Computed values

crystal  case  method  remark  result
Ru(tmm)(CO)3 adsorbed on Ru/Si-terminated CsCl-type RuSi(110)  tmm: trimethylenemethane  rev-vdW-DF2  -  longest Ru–C bond in the adsorbed species 2.31 angstrom; internal C-C bond length of the adsorbate 1.44 angstrom; adsorbate C–O bond length 1.15 angstrom
Ru(CH3C(O)CHC(CH2)O)(acac)(CO)2 adsorbed on Ru(10-11)  acac: acetylacetonate  rev-vdW-DF2  -  longest Ru–C bond in the adsorbed species 2.09 angstrom
Ru(CH3NC(CH3)NCH2)(Me-amd)(CO)2 adsorbed on Al-terminated RuAl(100)  Me-amd: N,N'-dimethylacetamidinate  rev-vdW-DF2  some starts fell apart, so it may be short-lived  longest Ru–C bond in the adsorbed species 2.37 angstrom; longest C–O bond in the adsorbed species 1.20 angstrom